Computed values

Crystal  Space group  Theory  Energy of formation [eV per atom]
RbNiNpSe3  P21/m  r²SCAN+rVV10  -1.29
Ca1 Pd4 Sc3  P4/mmm  r²SCAN  -0.87
Al2 In1 Y2  Cmmm  r²SCAN  -0.57
Ag5 Pt1  Cmmm  r²SCAN  -0.02
Ni7SbAs2  I4/mmm  r²SCAN  -0.18
Ni7 P4 Sr2  Pmn2_1  r²SCAN  -0.74
Fr2NaCeI6  Fm-3m  r²SCAN+U  -1.71
Ag2 O7 Ta2  Fd-3m  r²SCAN  -1.97
Na2TiV2O6  C2/m  r²SCAN+U  -2.61
Sn3Te2Cl2  C2/m  r²SCAN+rVV10  -0.63
Al1 Ba1 Cu1  P2_13  r²SCAN  -0.21
B1 Ca1 Mn1 O4  Pnma  r²SCAN+U  -2.76